Computed values

Within HSE06-D3(BJ)//r²SCAN+rVV10 with a ωB97M-V cluster correction, the etch step (*Si)GeHCl2 + HF(g) → *SiH + GeHCl2F(g) (HF breaking the last Ge-Si back bond) on H-terminated Si(111) (one H per surface Si atom) (1.15 nm² supercell) (remark: r2SCAN+rVV10 missed its lab check on barriers) is found to have an activation barrier (from the adsorbed state) of 2.31 eV, a transition-state energy (relative to the separated reactants) of 2.07 eV and a reverse barrier (from the adsorbed products) of 2.23 eV.
Within optB88-vdW//r²SCAN+rVV10, the reaction O-H* + Hf(OtBu)4 → O-Hf(OtBu)3* + tBuOH (Hf(OtBu)4 = tetrakis(tert-butoxo)hafnium) at a full inhibitor layer of butylphosphonic acid (bound by BuPO3H2 + OH* → PC4H10O3* + H2O; 3.4 per nm²) on non-crystalline SiO$_2$ with 4.1 surface OH groups per square nanometer (1.45 nm² surface unit cell) (remark: not checked against measurements; crowded by its periodic images; from a constrained structure, not a true saddle; one patch of a glass that a learned potential made; other bonds change too; the slab has a lower form) is found to have an activation barrier (from the adsorbed state) of 7.11 eV.